According to r2SCAN+D3(BJ), YbOBr (P4/nmm) (remark: doubtful) has an energy of formation of -2.80 eV per atom.
At the HSE level, YCuO3 (Pnma, orthorhombic) shows an energy of formation of -2.06 eV per atom.
In the lab, CrN (Fm-3m) shows a formation enthalpy of -117.88 kJ/mol (298 K). At the LDA level, CrN (I4/m) (remark: doubtful: it includes the strain energy of another functional's geometry) shows an energy of formation of -0.86 eV per atom.
According to GGA-PBEsol, Zr4TiAl3 (Fmmm) has an energy of formation of -0.33 eV per atom.
According to MACE-MPA-0+D3(BJ) (machine-learned potential), GeBiTe3 (P-31m, trigonal) has an energy of formation of -0.16 eV per atom.
According to HSE, BaSrIrBiO6 (P1) has an energy of formation of -1.69 eV per atom.
At the GGA-PBEsol level, MgCu2In (Fm-3m, cubic) shows an energy of formation of -0.08 eV per atom.
According to r2SCAN+D3(BJ), ScIn3Ga4O12 (C2/m) (remark: doubtful: it includes the strain energy of another functional's geometry) has an energy of formation of -2.25 eV per atom.
According to r2SCAN-L, Ga2S2Te (R-3m, rhombohedral) (remark: doubtful: it includes the strain energy of another functional's geometry) has an energy of formation of -0.44 eV per atom.
According to GGA-PBEsol, Hf2Au8Zn (Immm) has an energy of formation of -0.37 eV per atom.
At the r²SCAN level, ZrCr6P4 (P-6m2) shows an energy of formation of -0.43 eV per atom.
According to AM05, ordered In0.8Ga0.2P0.8As0.2 (Imm2, orthorhombic) (remark: doubtful: it includes the strain energy of another functional's geometry) has an energy of formation of -0.23 eV per atom.
At the GGA-PBEsol level, Mg6La2Ge3 (P-62m, hexagonal) shows an energy of formation of -0.44 eV per atom.
According to GGA-PBEsol, Li5Sc3 (Cmmm, orthorhombic) has an energy of formation of 0.23 eV per atom.
According to BLYP, ZrIrGa2 (Cmcm, orthorhombic) (remark: doubtful: it includes the strain energy of another functional's geometry) has an energy of formation of -0.56 eV per atom.
According to GGA-PBEsol, HfPtSi2 (Pmn2_1, orthorhombic) has an energy of formation of -0.71 eV per atom.
At the LDA level, YAgIn5 (P4/mmm, tetragonal) (remark: doubtful: it includes the strain energy of another functional's geometry) shows an energy of formation of -0.26 eV per atom.
According to r2SCAN+rVV10, ordered Hf2.5Zr0.5Co (Cm, monoclinic) has an energy of formation of -0.15 eV per atom.
According to LDA, MnCuGa (P6_3/mmc, hexagonal) (remark: doubtful: it includes the strain energy of another functional's geometry) has an energy of formation of 0.08 eV per atom.
At the TM level, Pt8AgAu (P2/m, monoclinic) shows an energy of formation of 0.01 eV per atom.
At the HSE level, BeZn3S4 (I-42m) shows an energy of formation of -1.02 eV per atom.
According to LDA, ordered YSc2Al0.5In1.5N5 (C2, monoclinic) (remark: doubtful: it includes the strain energy of another functional's geometry) has an energy of formation of -1.66 eV per atom.
According to SevenNet-0 (machine-learned potential), NaZr3O6 (Cm, monoclinic) has an energy of formation of -2.98 eV per atom.
According to GGA-PBEsol, SrCa3Pt2Pd (R3m) has an energy of formation of -0.70 eV per atom.